Crystal	Space group	Case	Method	Result
Ta2Co	#140	Pb substituting for Ta (PbTa), 6.25% Pb-doped	r2SCAN meta-GGA	density of states within about 0.4 eV of the Fermi energy 0.888 states/eV per atom
Sr2MnPt3Si4	#21	-	HSE06 hybrid DFT	density of states within about 0.4 eV of the Fermi energy 0.347 states/eV per atom; spin polarisation near the Fermi level 6.03 %; highest spin moment of any atom 4.136 μB
V6IrGa	#200	neutral Ga-site vacancy (v_Ga), periodic cell with 32 atoms	DFT (PBEsol)	density of states within about 0.4 eV of the Fermi energy 1.012 states/eV per atom
Ta4CoP	#124	Te substituting for P (TeP), 1 out of 4	HSE06 hybrid DFT	density of states within about 0.4 eV of the Fermi energy 0.436 states/eV per atom
Ti2RhGa3	#194	-	DFT (PBEsol)	density of states within about 0.4 eV of the Fermi energy 0.589 states/eV per atom
Sc4AsS4	#87	-	r2SCAN meta-GGA	density of states within about 0.4 eV of the Fermi energy 0.298 states/eV per atom
Hf2W4Mo2Si15As	#38	-	WC	density of states within about 0.4 eV of the Fermi energy 0.281 states/eV per atom
YRu2Ga2B	P4/mmm	Au substituting for Ru, 1 in 8	HSE06 hybrid DFT	density of states within about 0.4 eV of the Fermi energy 0.266 states/eV per atom
ordered Zr0.25Ti0.75Sb0.5P0.5	#156	neutral Zr on the Sb site (ZrSb) (next to 3 Ti and 3 Zr), periodic cell with 32 atoms	r2SCAN meta-GGA	density of states within about 0.4 eV of the Fermi energy 0.562 states/eV per atom
In4Al4S7I	Cm	far pair	DFT (PBEsol)	density of states within about 0.4 eV of the Fermi energy 0.059 states/eV per atom
CrB4	Pnnm	-	OFR2	density of states within about 0.4 eV of the Fermi energy 0.121 states/eV per atom
Hf3Pd4	#148	Mo substituting for Hf (MoHf), 1 out of 12	r2SCAN meta-GGA	density of states within about 0.4 eV of the Fermi energy 0.588 states/eV per atom